Calculated properties

Within r2SCAN+rVV10, TlOCl in P42/nmc is found to have a ρ of 6.81 g/cm^3 and a cohesion energy of 3.03 eV atom⁻¹.